Relaxed structures from a DFT study of the etch step *GaF + HCl(g) → *GaF-Cl + H (on 1 N) (HCl splitting its H-Cl bond) on GaN(10-10), with one F on each top Ga and one H on each top N

They can include metastable forms, forms that only their symmetry keeps from distorting, and reference structures, such as a clean host or a free molecule. Many lattices were held, and may come from another functional. Learned potentials proposed many of the starting structures, and made any amorphous part.

A slab (1 Cl, 12 F, 48 Ga, 13 H and 48 N atoms), relaxed in r2SCAN+rVV10 with the first 60 atoms held:
122
Lattice="10.8451 0 0 -4.9375 9.0948 0 0 0 27.5" pbc="T T F"
F 1.775 0.061 6
F 4.566 1.577 6
F 7.358 3.093 6
F -0.695 4.609 6
F 2.098 6.124 6
F 4.889 7.641 6
H 8.356 1.256 6.646
H 0.303 2.772 6.646
H 3.095 4.287 6.646
H 5.887 5.803 6.646
H -2.166 7.319 6.646
H 0.626 8.835 6.646
Ga 1.409 0.735 7.594
N 8.537 0.923 7.599
Ga 4.201 2.25 7.594
N 0.484 2.439 7.599
Ga 6.993 3.766 7.594
N 3.276 3.954 7.599
Ga -1.06 5.282 7.594
N 6.068 5.47 7.599
Ga 1.732 6.798 7.594
N -1.985 6.986 7.599
Ga 4.524 8.314 7.594
N 0.807 8.502 7.599
Ga 6.811 0.772 8.478
N 3.098 0.953 8.52
Ga -1.242 2.288 8.478
N 5.89 2.469 8.52
Ga 1.55 3.803 8.478
N -2.163 3.984 8.52
Ga 4.343 5.319 8.478
N 0.629 5.5 8.52
Ga -3.711 6.835 8.478
N 3.421 7.016 8.52
Ga -0.918 8.351 8.478
N -4.632 8.532 8.52
Ga 0 0 10.345
N 7.122 0.199 10.312
Ga 2.792 1.516 10.345
N -0.931 1.714 10.311
Ga 5.585 3.031 10.345
N 1.862 3.23 10.311
Ga -2.469 4.547 10.345
N 4.654 4.746 10.312
Ga 0.324 6.063 10.345
N -3.399 6.262 10.312
Ga 3.116 7.579 10.345
N -0.607 7.778 10.311
Ga 5.423 0 11.237
Ga 8.214 1.516 11.238
Ga 0.162 3.032 11.237
Ga 2.954 4.548 11.237
Ga 5.746 6.063 11.238
Ga -2.307 7.579 11.237
N 1.7 0.198 11.264
N 4.492 1.714 11.264
N 7.284 3.23 11.265
N -0.769 4.745 11.264
N 2.024 6.261 11.264
N 4.816 7.777 11.264
Ga 1.397 0.757 13.101
N 8.519 0.956 13.073
Ga 4.189 2.273 13.101
N 0.465 2.471 13.073
Ga 6.98 3.789 13.101
N 3.26 3.987 13.072
Ga -1.072 5.305 13.1
N 6.051 5.504 13.073
Ga 1.72 6.82 13.1
N -2.003 7.018 13.071
Ga 4.512 8.336 13.101
N 0.791 8.534 13.071
Ga 6.819 0.756 13.996
N 3.096 0.956 14.028
Ga -1.236 2.276 13.995
N 5.89 2.472 14.031
Ga 1.56 3.786 13.995
N -2.165 3.989 14.031
Ga 4.352 5.305 13.995
N 0.629 5.501 14.029
Ga -3.703 6.824 13.995
N 3.42 7.019 14.031
Ga -0.91 8.336 13.99
N 6.21 8.536 14.032
N 7.122 0.193 15.826
N 9.914 1.712 15.822
N 1.865 3.224 15.823
N 4.658 4.745 15.824
N -3.395 6.26 15.825
N -0.604 7.774 15.815
Ga 10.835 0.015 15.869
Ga 2.787 1.524 15.869
Ga 5.579 3.047 15.868
Ga -2.475 4.562 15.868
Ga 0.316 6.077 15.863
Ga 3.109 7.592 15.867
N 1.713 0.163 16.741
N 4.515 1.683 16.741
Ga 0.175 3.009 16.75
N -0.75 4.715 16.747
N 2.041 6.226 16.746
Ga -2.294 7.562 16.743
Ga 0.493 9.073 16.747
Ga 8.227 1.495 16.751
N 7.304 3.199 16.752
Ga 2.968 4.52 16.753
Ga 5.759 6.043 16.752
N 4.832 7.745 16.752
H 1.571 0.488 17.707
H 4.32 1.982 17.706
H 7.119 3.537 17.705
H -0.928 5.048 17.702
H 1.858 6.558 17.701
H 4.648 8.084 17.705
F 8.577 0.795 18.349
F 6.156 5.369 18.35
F 0.524 2.348 18.36
F 3.335 3.868 18.363
F -1.871 6.901 18.351
F 0.82 8.357 18.352
H -1.123 8.686 19.582
Cl 3.216 0.722 19.742

A slab (1 Cl, 12 F, 48 Ga, 13 H and 48 N atoms), relaxed in r2SCAN+rVV10 with the first 60 atoms held:
122
Lattice="10.8451 0 0 -4.9375 9.0948 0 0 0 27.5" pbc="T T F"
F 1.775 0.061 6
F 4.566 1.577 6
F 7.358 3.093 6
F -0.695 4.609 6
F 2.098 6.124 6
F 4.889 7.641 6
H 8.356 1.256 6.646
H 0.303 2.772 6.646
H 3.095 4.287 6.646
H 5.887 5.803 6.646
H -2.166 7.319 6.646
H 0.626 8.835 6.646
Ga 1.409 0.735 7.594
N 8.537 0.923 7.599
Ga 4.201 2.25 7.594
N 0.484 2.439 7.599
Ga 6.993 3.766 7.594
N 3.276 3.954 7.599
Ga -1.06 5.282 7.594
N 6.068 5.47 7.599
Ga 1.732 6.798 7.594
N -1.985 6.986 7.599
Ga 4.524 8.314 7.594
N 0.807 8.502 7.599
Ga 6.811 0.772 8.478
N 3.098 0.953 8.52
Ga -1.242 2.288 8.478
N 5.89 2.469 8.52
Ga 1.55 3.803 8.478
N -2.163 3.984 8.52
Ga 4.343 5.319 8.478
N 0.629 5.5 8.52
Ga -3.711 6.835 8.478
N 3.421 7.016 8.52
Ga -0.918 8.351 8.478
N -4.632 8.532 8.52
Ga 0 0 10.345
N 7.122 0.199 10.312
Ga 2.792 1.516 10.345
N -0.931 1.714 10.311
Ga 5.585 3.031 10.345
N 1.862 3.23 10.311
Ga -2.469 4.547 10.345
N 4.654 4.746 10.312
Ga 0.324 6.063 10.345
N -3.399 6.262 10.312
Ga 3.116 7.579 10.345
N -0.607 7.778 10.311
Ga 5.423 0 11.237
Ga 8.214 1.516 11.238
Ga 0.162 3.032 11.237
Ga 2.954 4.548 11.237
Ga 5.746 6.063 11.238
Ga -2.307 7.579 11.237
N 1.7 0.198 11.264
N 4.492 1.714 11.264
N 7.284 3.23 11.265
N -0.769 4.745 11.264
N 2.024 6.261 11.264
N 4.816 7.777 11.264
Ga 1.395 0.759 13.101
N 8.516 0.956 13.073
Ga 4.187 2.274 13.1
N 0.464 2.473 13.073
Ga 6.978 3.789 13.101
N 3.257 3.988 13.072
Ga -1.074 5.306 13.1
N 6.048 5.503 13.072
Ga 1.718 6.822 13.1
N -2.005 7.02 13.072
Ga 4.508 8.337 13.101
N 0.786 8.535 13.074
Ga 6.816 0.758 13.996
N 3.095 0.959 14.03
Ga 9.607 2.276 13.994
N 5.886 2.473 14.031
Ga 1.557 3.791 13.993
N -2.167 3.99 14.029
Ga 4.348 5.307 13.995
N 0.625 5.506 14.031
Ga 7.136 6.826 13.989
N 3.416 7.021 14.032
Ga -0.914 8.338 13.994
N 6.207 8.539 14.028
N 7.118 0.197 15.825
N 9.912 1.712 15.822
N 1.86 3.234 15.821
N 4.653 4.747 15.824
N 7.443 6.261 15.815
N -0.611 7.776 15.826
Ga 10.834 0.015 15.868
Ga 2.78 1.538 15.866
Ga 5.574 3.05 15.867
Ga 8.363 4.564 15.863
Ga 0.313 6.08 15.866
Ga 3.105 7.596 15.871
N 1.717 0.175 16.737
Ga 0.168 3.013 16.746
N 7.3 3.199 16.746
N -0.758 4.719 16.746
Ga 5.757 6.046 16.75
Ga -2.307 7.565 16.732
N 4.828 7.744 16.745
Ga 8.224 1.495 16.752
N 4.506 1.687 16.751
Ga 2.963 4.528 16.755
N 2.036 6.231 16.753
Ga 0.492 9.078 16.755
H 1.522 0.467 17.704
H 4.321 2.027 17.703
H 7.117 3.539 17.697
H -0.934 5.039 17.704
H 1.853 6.569 17.705
H 4.682 8.072 17.709
F 3.355 3.847 18.35
F 6.178 5.341 18.334
F 8.579 0.822 18.357
F 0.529 2.375 18.361
F -1.995 6.876 18.362
F 0.833 8.373 18.352
H -3.509 7.394 19.529
Cl -4.385 8.32 19.755

A slab (1 Cl, 12 F, 48 Ga, 13 H and 48 N atoms), relaxed in r2SCAN+rVV10 with the first 60 atoms held:
122
Lattice="10.8451 0 0 -4.9375 9.0948 0 0 0 27.5" pbc="T T F"
F 1.775 0.061 6
F 4.566 1.577 6
F 7.358 3.093 6
F -0.695 4.609 6
F 2.098 6.124 6
F 4.889 7.641 6
H 8.356 1.256 6.646
H 0.303 2.772 6.646
H 3.095 4.287 6.646
H 5.887 5.803 6.646
H -2.166 7.319 6.646
H 0.626 8.835 6.646
Ga 1.409 0.735 7.594
N 8.537 0.923 7.599
Ga 4.201 2.25 7.594
N 0.484 2.439 7.599
Ga 6.993 3.766 7.594
N 3.276 3.954 7.599
Ga -1.06 5.282 7.594
N 6.068 5.47 7.599
Ga 1.732 6.798 7.594
N -1.985 6.986 7.599
Ga 4.524 8.314 7.594
N 0.807 8.502 7.599
Ga 6.811 0.772 8.478
N 3.098 0.953 8.52
Ga -1.242 2.288 8.478
N 5.89 2.469 8.52
Ga 1.55 3.803 8.478
N -2.163 3.984 8.52
Ga 4.343 5.319 8.478
N 0.629 5.5 8.52
Ga -3.711 6.835 8.478
N 3.421 7.016 8.52
Ga -0.918 8.351 8.478
N -4.632 8.532 8.52
Ga 0 0 10.345
N 7.122 0.199 10.312
Ga 2.792 1.516 10.345
N -0.931 1.714 10.311
Ga 5.585 3.031 10.345
N 1.862 3.23 10.311
Ga -2.469 4.547 10.345
N 4.654 4.746 10.312
Ga 0.324 6.063 10.345
N -3.399 6.262 10.312
Ga 3.116 7.579 10.345
N -0.607 7.778 10.311
Ga 5.423 0 11.237
Ga 8.214 1.516 11.238
Ga 0.162 3.032 11.237
Ga 2.954 4.548 11.237
Ga 5.746 6.063 11.238
Ga -2.307 7.579 11.237
N 1.7 0.198 11.264
N 4.492 1.714 11.264
N 7.284 3.23 11.265
N -0.769 4.745 11.264
N 2.024 6.261 11.264
N 4.816 7.777 11.264
Ga 1.396 0.758 13.1
N 8.518 0.956 13.073
Ga 4.189 2.274 13.1
N 0.465 2.472 13.072
Ga 6.979 3.79 13.101
N 3.259 3.988 13.072
Ga -1.072 5.305 13.101
N 6.051 5.505 13.074
Ga 1.72 6.821 13.101
N -2.003 7.019 13.072
Ga 4.511 8.337 13.1
N 0.79 8.535 13.072
Ga 6.819 0.757 13.995
N 3.097 0.955 14.028
Ga -1.237 2.277 13.994
N 5.888 2.472 14.03
Ga 1.558 3.79 13.992
N 8.678 3.99 14.031
Ga 4.351 5.307 13.995
N 0.627 5.504 14.029
Ga -3.703 6.824 13.997
N 3.419 7.022 14.032
Ga -0.909 8.335 13.993
N -4.634 8.536 14.031
N 7.12 0.196 15.827
N 9.912 1.712 15.819
N 1.863 3.231 15.819
N 4.657 4.748 15.823
N -3.393 6.263 15.829
N -0.603 7.772 15.822
Ga -0.009 0.017 15.866
Ga 2.782 1.535 15.861
Ga 5.576 3.051 15.865
Ga 8.367 4.561 15.869
Ga 0.32 6.072 15.869
Ga 3.109 7.596 15.87
N 1.716 0.172 16.741
N 4.506 1.688 16.742
Ga 0.175 3.008 16.748
N -0.755 4.708 16.738
N 2.046 6.231 16.745
Ga -2.294 7.568 16.744
Ga 0.49 9.08 16.748
Ga 8.226 1.496 16.751
N 7.299 3.199 16.751
Ga 2.965 4.526 16.754
Ga 5.759 6.045 16.753
N 4.835 7.748 16.753
H 1.534 0.51 17.694
H 4.322 2.024 17.695
H 7.115 3.537 17.704
H -0.887 5.009 17.712
H 1.857 6.52 17.714
H 4.65 8.088 17.704
F 8.586 0.798 18.347
F 0.55 2.295 18.334
F 3.354 3.828 18.343
F 6.152 5.365 18.349
F -1.914 6.988 18.391
F 0.791 8.434 18.38
H -0.192 6.612 19.514
Cl 0.503 5.549 19.752

A slab (1 Cl, 12 F, 48 Ga, 13 H and 48 N atoms), relaxed in r2SCAN+rVV10 with the first 60 atoms held:
122
Lattice="10.8451 0 0 -4.9375 9.0948 0 0 0 27.5" pbc="T T F"
F 1.775 0.061 6
F 4.566 1.577 6
F 7.358 3.093 6
F -0.695 4.609 6
F 2.098 6.124 6
F 4.889 7.641 6
H 8.356 1.256 6.646
H 0.303 2.772 6.646
H 3.095 4.287 6.646
H 5.887 5.803 6.646
H -2.166 7.319 6.646
H 0.626 8.835 6.646
Ga 1.409 0.735 7.594
N 8.537 0.923 7.599
Ga 4.201 2.25 7.594
N 0.484 2.439 7.599
Ga 6.993 3.766 7.594
N 3.276 3.954 7.599
Ga -1.06 5.282 7.594
N 6.068 5.47 7.599
Ga 1.732 6.798 7.594
N -1.985 6.986 7.599
Ga 4.524 8.314 7.594
N 0.807 8.502 7.599
Ga 6.811 0.772 8.478
N 3.098 0.953 8.52
Ga -1.242 2.288 8.478
N 5.89 2.469 8.52
Ga 1.55 3.803 8.478
N -2.163 3.984 8.52
Ga 4.343 5.319 8.478
N 0.629 5.5 8.52
Ga -3.711 6.835 8.478
N 3.421 7.016 8.52
Ga -0.918 8.351 8.478
N -4.632 8.532 8.52
Ga 0 0 10.345
N 7.122 0.199 10.312
Ga 2.792 1.516 10.345
N -0.931 1.714 10.311
Ga 5.585 3.031 10.345
N 1.862 3.23 10.311
Ga -2.469 4.547 10.345
N 4.654 4.746 10.312
Ga 0.324 6.063 10.345
N -3.399 6.262 10.312
Ga 3.116 7.579 10.345
N -0.607 7.778 10.311
Ga 5.423 0 11.237
Ga 8.214 1.516 11.238
Ga 0.162 3.032 11.237
Ga 2.954 4.548 11.237
Ga 5.746 6.063 11.238
Ga -2.307 7.579 11.237
N 1.7 0.198 11.264
N 4.492 1.714 11.264
N 7.284 3.23 11.265
N -0.769 4.745 11.264
N 2.024 6.261 11.264
N 4.816 7.777 11.264
Ga 1.396 0.759 13.1
N 8.517 0.957 13.072
Ga 4.188 2.275 13.1
N 0.464 2.473 13.072
Ga 6.978 3.791 13.1
N 3.259 3.989 13.072
Ga -1.073 5.306 13.101
N 6.051 5.506 13.074
Ga 1.719 6.822 13.101
N -2.004 7.02 13.073
Ga 4.51 8.338 13.1
N 0.789 8.536 13.072
Ga 6.818 0.759 13.995
N 3.096 0.956 14.027
Ga 9.606 2.279 13.993
N 5.887 2.474 14.03
Ga 1.557 3.792 13.991
N 8.676 3.992 14.03
Ga 4.35 5.309 13.994
N 0.626 5.506 14.029
Ga -3.704 6.826 13.997
N 3.418 7.023 14.033
Ga -0.91 8.336 13.994
N -4.636 8.538 14.03
N 7.119 0.198 15.826
N 9.91 1.715 15.817
N 1.863 3.233 15.819
N 4.656 4.751 15.823
N -3.395 6.267 15.83
N -0.605 7.774 15.824
Ga 10.832 0.021 15.865
Ga 2.781 1.538 15.859
Ga 5.574 3.053 15.865
Ga 8.364 4.564 15.867
Ga 0.318 6.073 15.87
Ga 3.107 7.598 15.871
N 1.713 0.176 16.74
N 4.504 1.691 16.742
Ga 0.174 3.009 16.745
N -0.758 4.708 16.736
N 2.044 6.233 16.746
Ga -2.297 7.574 16.743
Ga 0.49 9.084 16.749
Ga 8.224 1.499 16.751
N 7.297 3.201 16.751
Ga 2.965 4.529 16.752
Ga 5.756 6.049 16.753
N 4.833 7.752 16.752
H 1.53 0.517 17.691
H 4.319 2.028 17.694
H 7.114 3.54 17.703
H -0.885 5.002 17.712
H 1.853 6.521 17.715
H 4.648 8.092 17.704
F 8.588 0.804 18.347
F 0.551 2.287 18.327
F 3.362 3.83 18.34
F 6.158 5.373 18.349
F -1.922 7.005 18.398
F 0.796 8.442 18.379
H -0.325 6.549 19.452
Cl 0.464 5.56 19.731

A slab (1 Cl, 12 F, 48 Ga, 13 H and 48 N atoms), relaxed in r2SCAN+rVV10 with the first 60 atoms held:
122
Lattice="10.8451 0 0 -4.9375 9.0948 0 0 0 27.5" pbc="T T F"
F 1.775 0.061 6
F 4.566 1.577 6
F 7.358 3.093 6
F -0.695 4.609 6
F 2.098 6.124 6
F 4.889 7.641 6
H 8.356 1.256 6.646
H 0.303 2.772 6.646
H 3.095 4.287 6.646
H 5.887 5.803 6.646
H -2.166 7.319 6.646
H 0.626 8.835 6.646
Ga 1.409 0.735 7.594
N 8.537 0.923 7.599
Ga 4.201 2.25 7.594
N 0.484 2.439 7.599
Ga 6.993 3.766 7.594
N 3.276 3.954 7.599
Ga -1.06 5.282 7.594
N 6.068 5.47 7.599
Ga 1.732 6.798 7.594
N -1.985 6.986 7.599
Ga 4.524 8.314 7.594
N 0.807 8.502 7.599
Ga 6.811 0.772 8.478
N 3.098 0.953 8.52
Ga -1.242 2.288 8.478
N 5.89 2.469 8.52
Ga 1.55 3.803 8.478
N -2.163 3.984 8.52
Ga 4.343 5.319 8.478
N 0.629 5.5 8.52
Ga -3.711 6.835 8.478
N 3.421 7.016 8.52
Ga -0.918 8.351 8.478
N -4.632 8.532 8.52
Ga 0 0 10.345
N 7.122 0.199 10.312
Ga 2.792 1.516 10.345
N -0.931 1.714 10.311
Ga 5.585 3.031 10.345
N 1.862 3.23 10.311
Ga -2.469 4.547 10.345
N 4.654 4.746 10.312
Ga 0.324 6.063 10.345
N -3.399 6.262 10.312
Ga 3.116 7.579 10.345
N -0.607 7.778 10.311
Ga 5.423 0 11.237
Ga 8.214 1.516 11.238
Ga 0.162 3.032 11.237
Ga 2.954 4.548 11.237
Ga 5.746 6.063 11.238
Ga -2.307 7.579 11.237
N 1.7 0.198 11.264
N 4.492 1.714 11.264
N 7.284 3.23 11.265
N -0.769 4.745 11.264
N 2.024 6.261 11.264
N 4.816 7.777 11.264
Ga 1.389 0.748 13.103
N 8.528 0.961 13.064
Ga 4.188 2.276 13.1
N 0.459 2.464 13.064
Ga 6.975 3.804 13.106
N 3.262 3.984 13.062
Ga -1.078 5.305 13.103
N 6.066 5.527 13.103
Ga 1.72 6.817 13.087
N -2.014 7.018 13.102
Ga 4.514 8.333 13.1
N 0.806 8.538 13.053
Ga -0.894 8.354 13.939
Ga 6.826 0.774 13.977
N 3.095 0.946 14.032
Ga -1.244 2.291 13.989
N 5.883 2.476 14.023
Ga 1.566 3.769 13.978
Ga 4.349 5.307 13.993
N 0.637 5.485 14.008
N 3.41 7.015 14.005
N 6.212 8.531 14.041
N -2.18 4.015 14.054
Ga -3.695 6.829 14.103
N -0.429 7.798 15.74
N 7.138 0.209 15.786
N 9.91 1.711 15.797
N 1.856 3.186 15.796
N 4.621 4.724 15.802
Ga 0.355 6.025 15.842
Ga 3.073 7.585 15.831
Ga 10.792 0.005 15.859
Ga 2.783 1.482 15.878
Ga 5.573 3.051 15.866
Ga 8.348 4.59 15.906
N 7.413 6.292 16.007
H -1.329 7.664 16.182
Ga 8.237 1.489 16.738
Ga 0.168 2.993 16.718
N 7.308 3.175 16.731
Ga 2.952 4.48 16.737
N -0.742 4.704 16.724
N 2.048 6.199 16.736
N 4.76 7.728 16.703
Ga 5.501 0.021 16.78
N 1.638 0.22 16.833
N 4.506 1.671 16.76
Ga 5.644 5.993 16.889
Ga -2.977 7.53 17.495
H 1.371 0.752 17.681
H 4.315 2.024 17.707
H 7.072 3.495 17.679
H -0.859 5.02 17.691
H 1.874 6.543 17.687
H 4.598 8.088 17.652
F 8.685 0.843 18.329
F 0.505 2.355 18.346
F 3.176 3.753 18.342
F 5.828 4.83 18.255
F 1.179 8.52 18.335
F 6.452 7.271 18.584
Cl -1.328 7.111 18.806

A slab (1 Cl, 12 F, 48 Ga, 13 H and 48 N atoms), relaxed in r2SCAN+rVV10 with the first 60 atoms held:
122
Lattice="10.8451 0 0 -4.9375 9.0948 0 0 0 27.5" pbc="T T F"
F 1.775 0.061 6
F 4.566 1.577 6
F 7.358 3.093 6
F -0.695 4.609 6
F 2.098 6.124 6
F 4.889 7.641 6
H 8.356 1.256 6.646
H 0.303 2.772 6.646
H 3.095 4.287 6.646
H 5.887 5.803 6.646
H -2.166 7.319 6.646
H 0.626 8.835 6.646
Ga 1.409 0.735 7.594
N 8.537 0.923 7.599
Ga 4.201 2.25 7.594
N 0.484 2.439 7.599
Ga 6.993 3.766 7.594
N 3.276 3.954 7.599
Ga -1.06 5.282 7.594
N 6.068 5.47 7.599
Ga 1.732 6.798 7.594
N -1.985 6.986 7.599
Ga 4.524 8.314 7.594
N 0.807 8.502 7.599
Ga 6.811 0.772 8.478
N 3.098 0.953 8.52
Ga -1.242 2.288 8.478
N 5.89 2.469 8.52
Ga 1.55 3.803 8.478
N -2.163 3.984 8.52
Ga 4.343 5.319 8.478
N 0.629 5.5 8.52
Ga -3.711 6.835 8.478
N 3.421 7.016 8.52
Ga -0.918 8.351 8.478
N -4.632 8.532 8.52
Ga 0 0 10.345
N 7.122 0.199 10.312
Ga 2.792 1.516 10.345
N -0.931 1.714 10.311
Ga 5.585 3.031 10.345
N 1.862 3.23 10.311
Ga -2.469 4.547 10.345
N 4.654 4.746 10.312
Ga 0.324 6.063 10.345
N -3.399 6.262 10.312
Ga 3.116 7.579 10.345
N -0.607 7.778 10.311
Ga 5.423 0 11.237
Ga 8.214 1.516 11.238
Ga 0.162 3.032 11.237
Ga 2.954 4.548 11.237
Ga 5.746 6.063 11.238
Ga -2.307 7.579 11.237
N 1.7 0.198 11.264
N 4.492 1.714 11.264
N 7.284 3.23 11.265
N -0.769 4.745 11.264
N 2.024 6.261 11.264
N 4.816 7.777 11.264
Ga 1.391 0.756 13.1
N 8.53 0.959 13.062
Ga 4.182 2.271 13.103
N 0.463 2.471 13.066
Ga 6.971 3.806 13.1
N 3.26 3.978 13.061
Ga -1.077 5.307 13.104
N 6.057 5.525 13.096
Ga 1.72 6.811 13.089
N -2.018 7.019 13.102
Ga 4.514 8.33 13.099
N 0.801 8.532 13.053
Ga -0.9 8.354 13.946
Ga 6.828 0.763 13.968
N 3.088 0.947 14.046
Ga -1.245 2.299 13.978
N 5.892 2.465 14.012
Ga 1.575 3.768 14.005
Ga 4.345 5.289 13.999
N 0.637 5.481 14.006
N 3.413 7.007 14.009
N -4.633 8.539 14.034
N 8.657 4.018 14.055
Ga -3.706 6.828 14.088
N -0.416 7.781 15.736
Ga 10.788 0.052 15.832
N 7.139 0.213 15.779
N -0.943 1.749 15.789
Ga 5.569 3.018 15.842
N 1.871 3.219 15.825
N 4.642 4.688 15.799
Ga 0.379 6.008 15.842
Ga 3.064 7.583 15.83
Ga 2.769 1.506 15.9
Ga 8.338 4.597 15.901
N 7.364 6.274 15.982
H -1.302 7.65 16.206
Ga 8.238 1.495 16.724
N 4.516 1.641 16.744
Ga 0.18 3.016 16.725
N -0.757 4.721 16.73
N 4.757 7.816 16.681
Ga 5.507 0.003 16.772
N 7.285 3.195 16.758
N 2.056 6.187 16.753
N 1.608 0.21 16.859
Ga 3.036 4.494 16.922
Ga 5.525 6.05 16.878
Ga -2.996 7.496 17.432
H 4.559 8.138 17.637
H 1.351 0.747 17.706
H 4.292 1.991 17.685
H 7.124 3.426 17.743
H -0.866 5.041 17.697
H 1.881 6.581 17.686
F 4.364 5.448 18.238
F 8.606 0.888 18.349
F 2.989 3.301 18.28
F 1.182 8.494 18.329
F 0.346 2.32 18.356
F 6.515 6.744 18.483
Cl -1.373 7.201 18.808
